formula, case, method, remark, stable charge from the valence band maximum to the conduction band minimum of Si0.25Ge0.75 [e]
a regular Si-Si bond with added NH near the interface of SiO2 on relaxed Si0.25Ge0.75(001), 0.7 Å into the Si0.25Ge0.75 from interface 2, HISS, one site in one model; shallow levels aren't counted; a lower structure may be missing, 0.00